Calculated properties

Within r2SCAN+rVV10, rock-salt AlN co-doped with 12.5 at.% Li and 12.5 at.% V (cation basis) (no applied stress, one SQS realization with cell contents Al36Li6V6N48) (remark: this method missed its lab check; a structure wasn't relaxed in its final electronic state; a structure has almost no gap, so the k-mesh may be too coarse; sensitive to the k-mesh or electronic state) is found to have an energy relative to the wurtzite phase of 41.2 meV per formula unit. the AlH3–Cl bond-breaking step AlH3Cl* → AlH3* + Cl* on Al-terminated D023-ZrAl3(110) was studied in optB88-vdW//rev-vdW-DF2 (remark: the same calculation in rev-vdW-DF2 missed its lab check), where its activation barrier from the adsorbed reactant equals 0.15 eV. An O atom (bonded to 2 In and 1 Ga; 3.52 Å from the defect) at interstitial H (charge -1; as a hydroxyl; nearest metals Ga at 2.6 Å, In at 2.7 Å, In at 2.9 Å, In at 2.9 Å and Ga at 2.9 Å) in a-InGaO (In:Ga = 1:1) was studied in DFT (r2SCAN) (remark: not checked against measurements; a learned potential made the glass; metals trap two of the electrons, and in HSE06 such forms are almost never as stable as charge +1; without the cell's charged background, about 0.2 eV higher per unit of positive charge; with the core hole its sign may differ), where its initial-state O 1s binding-energy shift (relative to its element's mean in the defect-free film) equals -0.24 eV and its initial-state O 1s binding-energy shift (relative to the same atom without the defect) equals 0.03 eV. Within HISS, V_O near the orthorhombic HfO2(100)/amorphous SiO2 interface (1.8 Å into the orthorhombic HfO2 from interface 1, total charge 0, reaction: the O vacancy + H2 → 2 H on its cations) (remark: one path at one site in one model; an end point may not be fully relaxed; the path dips below its end; not checked against measurements) is found to have a reaction energy (final less initial state) of -1.27 eV. Within hybrid DFT (HSE06), a N–F defect pair (N_O–F_O) in theta-Al2O3 (C2/m, No. 12) (charge -1, spin 1/2, on the O site with 3 Al at a mean 1.83 Å and the O site with 4 Al at a mean 1.93 Å, about C1 symmetry, nucleus: O with 3 Al at 1.77 to 1.79 Å, 1.77 Å from the atom with the most spin) (remark: this charge is never the stable one) is found to have a net p spin on the atom (in its PAW sphere) of 0.049 electrons. the N dopant at the O site of amorphous Ga-Zn-O with cation ratio Ga:Zn = 1:2 (5-site average, replaced O surrounded by 1 Ga and 3 Zn) was studied in hybrid DFT (HSE06) (remark: a learned potential made the glass; not checked against measurements, and a related check on crystals missed), where its transition level above valence band (+1/-1) equals 1.40 eV. An O atom (of a hydroxyl; neighbours Zn at 1.99 Å (which has 4 O), Zn at 2.04 Å (4 O), Zn at 2.07 Å (5 O); H at 0.999 Å; 1.0 Å from the defect) at interstitial H (charge +1; as a hydroxyl; nearest metals Zn at 2.3 Å, Zn at 2.4 Å, Zn at 2.6 Å, Zn at 2.7 Å and Zn at 2.8 Å) in amorphous In-Zn oxide (In:Zn = 1:5) was studied in r2SCAN ΔSCF (remark: a learned potential made the glass; includes a lasting rearrangement of the glass; without the cell's charged background, about 0.2 eV higher per unit of positive charge), where its core-level O 1s binding-energy shift (relative to its element's mean in the defect-free film) equals 0.89 eV. Te on O's site in monoclinic HfO2 (P21/c) (charge -1, spin 1/2, on the O site with 3 Hf at a mean 2.08 Å, about C1 symmetry, nucleus: Hf with 7 O at 2.05 to 2.24 Å, 3.45 Å from the atom with the most spin) was studied in r2SCAN on HSE06 geometries (remark: hardly checked against measurements for such a metal; the orbital term is left out, and may be large; the isotropic part lacks core polarization), where its isotropic ¹⁷⁷Hf hyperfine coupling a equals 6.24 MHz and its axial ¹⁷⁷Hf hyperfine coupling b (A∥ = a + 2b) equals -0.29 MHz. A Si–N defect pair (Si_Hf–N_O) in HfZrO4 (Pc, No. 7) (polar orthorhombic phase, Hf and Zr in alternate (001) planes, charge 0, spin 1/2, on the O site with 2 Hf and 1 Zr at a mean 2.11 Å, about C1 symmetry, nucleus: Si with 4 O at 1.68 to 1.98 Å and 1 N at 1.83 Å, part of the defect, 1.83 Å from the atom with the most spin) was studied in r2SCAN on HSE06 geometries (remark: this charge is never the stable one; the isotropic part lacks core polarization), where its isotropic ²⁹Si hyperfine coupling a equals 41.3 MHz and its axial ²⁹Si hyperfine coupling b (A∥ = a + 2b) equals 0.86 MHz. Within HSE06-D3(BJ)//r2SCAN+rVV10 with a CCSD(T) cluster correction, the etch step (*O)3SiF + HF(g) → (*O)2SiF2 + *OH (HF breaking the Si-O back bond; once the site has reacted with 1 HF) on α-quartz SiO2(0001) with a bare, siloxane-reconstructed surface (supercell cross-section 1.44 nm²) (remark: r2SCAN+rVV10 missed its lab check on barriers) is found to have an activation barrier (from the adsorbed state) of 1.35 eV, a transition-state energy (relative to the separated reactants) of 1.08 eV and a reverse barrier of 0.81 eV. gaseous RuClI(CO)3 was studied in ωB97X-D3(BJ), where its dipole moment equals 4.97 D. Within r2SCAN-D4/SMD//B3LYP-D4, the aqueous cleavage of the Si-N bond of Si(SiH3)2(NH2)-NHSiH3 (a cluster model of silicon-rich nitride) by water (associative reaction in pure water with 3 more waters included explicitly) (remark: this method missed its lab check; the change with temperature is unreliable; ωB97M-V's Si-N barriers are far below those from measured etch rates) is found to have a log10 of the Eyring rate per bond in s⁻¹ (80 °C, in pure water) of 2.0 and a log10 of the Eyring rate per bond in s⁻¹ (160 °C, in pure water) of 2.4. diffusion of subsurface P toward the Si-terminated C54-TiSi2(111) surface (axes a < b < c, 1.5 P atoms/nm², from the most stable site at most 2.15 Å below the surface to the most stable surface site) was studied in r2SCAN+rVV10 + harmonic transition-state theory on rescaled rev-vdW-DF2 geometries and vibrations (remark: not checked against measurements; the clean surface is partly reconstructed; a host atom moved far off its site; metastable, as a structure with a displaced host atom lies over 1 eV lower; the saddle leads to a state with a displaced host atom), where its log10 of the rate constant in s⁻¹ (200 °C) equals 5.3, its log10 of the rate constant in s⁻¹ (300 °C) equals 6.6 and its log10 of the rate constant in s⁻¹ (400 °C) equals 7.5. the conversion of surface-bound Zn(C2H5) and PtF6 into surface-bound Zn(C2H5)F and PtF5 on Pt(111) was studied in harmonic transition-state theory on r2SCAN+rVV10//rev-vdW-DF2 (remark: the same calculation in rev-vdW-DF2 missed its lab check on barriers; the path may rise further; only an estimate, as no saddle converged; further bonds break past the saddle), where its log10 of the backward rate constant in s⁻¹ (300 °C, per site at unit coverages) equals 6.3. Int-2 in the acidic hydrolytic breaking of the germanium–selenium bond of GeH2(OH)–SeGeH3 (cluster model for GeSe) with aqueous H3O⁺ (3 further explicit waters, etchant at 1 mol/L, associative path; at this point: adduct) was studied in ωB97M-V/SMD//B3LYP-D4, where its Ge-Se Wiberg bond order (bond to the leaving group) equals 0.29, its intrinsic atomic orbital charge on the central Ge equals 1.09 e and its intrinsic atomic orbital charge on the leaving Se equals -0.13 e. Within PBE0-D3(BJ) on r2SCAN+rVV10 geometries, the reaction Si-O + HCl → Si-Cl + H-O of one molecule with one Si-O bond in Hf2Si2O5N2 glass (at one 1.6 Å bond picked for a low transition state and for a low product, with the attacked Si bonded to 3 O and 1 N, and the leaving O to 1 Si and 1 Hf at an angle of 137° to the bond) (remark: the same calculation in r2SCAN+rVV10 missed its lab check on reaction energies; a learned potential made the glass; other bonds change too; the search is unsure in glasses with a metal; the attacked bond doesn't fully break) is found to have a reaction energy (from the free gas and the empty glass, negative if favourable) of -0.20 eV. Within DFT (r2SCAN), an In atom (with a share of the trapped electrons; neighbours O at 2.15, 2.23, 2.25 and 2.31 Å; nearest metal Ga at 2.74 Å; 1.59 Å from the defect) at an O vacancy (charge 0; the missing O was bonded to 1 In and 2 Ga; nearest metals In at 1.6 Å, Ga at 1.7 Å, Ga at 2.4 Å, Ga at 3.2 Å and Ga at 3.7 Å) in amorphous In-Ga oxide (In:Ga = 1:2) (remark: a learned potential made the glass) is found to have a gain of s electrons in the atom's sphere (relative to the same atom without the defect) of 0.14. monolayer Sn2STe in the SnS structure, Sn and S on top, Sn and Te at the bottom (relaxed from a polar initial structure) was studied in HSE06 on r2SCAN+rVV10 geometries (remark: not checked against measurements), where its valence band maximum relative to the vacuum above (at 0.82 of the way from Γ to X) equals -4.385 eV and its conduction band minimum relative to the vacuum above (at 0.89 of the way from Γ to Y) equals -3.154 eV. A surface Ru atom (bonded to 9 Ru, and to Si of the adsorbate; level with the adsorbate-free surface's top heavy atom) beside the adsorbed product of the step SiCl4 → SiCl3* + Cl* on clean Ru(0001) (surface concentration Γ = 0.99 nm⁻²) was studied in r2SCAN+rVV10 (remark: the product may have lower forms), where its shortest bond length Ru-Ru equals 2.60 Å, its longest bond length Ru-Ru equals 2.74 Å and its bond length Ru-Si (to the adsorbate) equals 2.28 Å. Within DD-PBE0 + transition-state theory with r2SCAN prefactors, interstitial H in amorphous In-Ga-Zn oxide (In:Ga:Zn = 3:1:1) (168-atom sample no. 6) (remark: a learned potential made the glass; the activation energy is too high, to judge by measurements) is found to have a log10 of the diffusivity's Arrhenius prefactor in cm²/s (charge +1, 100 to 400 °C) of -2.3. Within transition-state theory on PBEsol, a single Os atom adsorbed on Rh(110) (remark: the same calculation in r2SCAN+rVV10 missed its lab check on barriers; functionals disagree on its spin) is found to have a rate per path of hopping in the easiest direction (25 °C) of 2.8 s⁻¹, a rate per path of hopping in the easiest direction (100 °C) of 640 s⁻¹, a rate per path of hopping in the easiest direction (250 °C) of 310000 s⁻¹ and a rate per path of hopping in the easiest direction (400 °C) of 9.7e+06 s⁻¹. Within DFT (r2SCAN), an In atom (bonded to 6 O; 3.78 Å from the defect) at an O vacancy holding one H (charge -1; as H on metal; the missing O was bonded to 2 In, 1 Ga and 1 Zn; nearest metals Ga at 1.6 Å, In at 2.1 Å, In at 2.2 Å, Zn at 2.9 Å and Zn at 3.0 Å) in amorphous In-Ga-Zn oxide (In:Ga:Zn = 3:2:1) (remark: such values missed their lab check, which had only other elements; a learned potential made the glass; it may ionize in a larger cell; metals trap two of the electrons, and in HSE06 such forms are almost never as stable as charge +1; the sign means little, as η is near 1) is found to have a quadrupole coupling C_Q of ¹¹⁵In of 199 MHz and a field-gradient asymmetry η of 0.95. An As interstitial defect (As_i) in InAlP2 (P-4m2, No. 115) was studied in DD-RSH-CAM, where its distance from the As atom to its nearest neighbour, P (charge +3) equals 2.40 Å, its distance from the As atom to its nearest neighbour, P (charge +1) equals 2.31 Å, its distance from the As atom to its nearest neighbour, P (charge 0) equals 2.27 Å and its distance from the As atom to its nearest neighbour, Al (charge -1) equals 2.32 Å. Within DFT (r2SCAN), an O atom (bonded to 1 In, 1 Ga and 2 Zn; to 1 In, 1 Ga and 1 Zn without the defect; 3.69 Å from the defect) at interstitial H (charge +1; as a hydroxyl; nearest metals Ga at 2.4 Å, Ga at 2.6 Å, In at 2.8 Å, In at 3.1 Å and Zn at 3.3 Å) in low-density a-InGaZnO4 (ρ = 5.24 g/cm³) (remark: not checked against measurements; a learned potential made the glass; includes a lasting rearrangement of the glass; without the cell's charged background, about 0.2 eV higher per unit of positive charge; with the core hole its sign may differ) is found to have an initial-state O 1s binding-energy shift (relative to its element's mean in the defect-free film) of 0.54 eV and an initial-state O 1s binding-energy shift (relative to the same atom without the defect) of 0.68 eV.